Calculations on SnO (tin oxide) in Pmn21 (+1.2% [100]/[001] shear strain) with r²SCAN+rVV10 yield a lowest optical phonon at the zone centre (negative if imaginary) of 103.1 cm⁻¹.